First-principles data

compound, system, theory, remark, "common logarithm of the reaction probability per surface collision from the gas phase at 300 °C, layer blocking not included"
"dissociation of adsorbed CH3CH2I into CH3CHI* and H* on Ru(0001) bearing 1.3 1,5-cyclooctadiene per nm²", "1.59 nm² cell, cod: 1,5-cyclooctadiene", harmonic transition-state theory on r2SCAN+rVV10//rev-vdW-DF2, "the same calculation in rev-vdW-DF2 missed its lab check on clean surfaces' barriers; a lower path, on which other bonds change too, may exist; any barrier to entering the layer is left out; may be too fast, as any rise to the separated fragments isn't counted; a reactant or product has no intact minimum; further bonds break past the saddle", 0.0